First-principles data

When gaseous InF3(SMe2) (name: (dimethyl sulfide)trifluoroindium) is calculated with binary-encounter-Bethe (BEB) theory on G0W0 levels//ωB97X-D3(BJ) (remark: not checked against measurements), the electron energy at the ionization cross section maximum is 92 eV.

We ran PBE0-D3(BJ) on r²SCAN+rVV10 geometries on one Ar atom in amorphous La2Si2O7 (remark: not checked against measurements; a learned potential made the glass) and found that its insertion energy at the most favorable site (from the gas phase, negative when bound, median across 5 cells) is 0.48 eV.

When Pd_Ga in wurtzite GaN (charge +1, spin 1, about C3v symmetry) is calculated with r²SCAN on HSE06 geometries, the total gallium spin population is 0.04 electrons, the total nitrogen spin population is 1.14 electrons and the total palladium spin population is 0.81 electrons.

When one Cr atom on free-standing pristine monolayer 1H-MoS2, at 2% biaxial tension (at the transition state for passing through) is calculated with r²SCAN+rVV10, the distortion energy of the sheet is 4.29 eV.